DFT results

[r2SCAN+rVV10] tetragonal AuSn5Se4 (gold tin selenide) (space group I4/mmm), neutral missing selenium atom (v_Se), Se-rich: defect formation energy = 1.57 eV